DFT results

SrGa2B2O7 (Cmcm) was studied in G₀W₀@r2SCAN, where its electrons' onset of fast impact ionisation by G0W0 equals 13.6 eV, its lifetime of electrons 15 eV above the conduction bottom by G0W0 equals 3.97 fs and its theoretical band gap by G0W0, as the ionisation rates use it equals 7.13 eV.